1. beta-digallium triselenide (Cc, no. 9), point defect Cu(Ga): r2SCAN, against HSE06's band edges defect-related photoluminescence (PL) peak energy 0.45 eV, defect capture barrier E_b (classical) 0.31 eV
2. spinel Mn ferrite, (1 0 0) face: r2SCAN+U+rVV10 ionization potential (IP) 5.16 eV
3. W2B (I4/mcm), (112) surface: DFT (r2SCAN) E_surf 3.55 J/m2
4. Dy5CoBi2 (Pnma): r2SCAN+rVV10 shear modulus G 31 GPa, Young's modulus 80 GPa